Simulation summary

CoTi5 (R-3m); PET-OMat-S (machine-learned potential) (remark: doubtful: the cell and its end members may not have kept one structure); mixing enthalpy (reference states: Ti and Co, both in space group P63/mmc): -101.6 meV/atom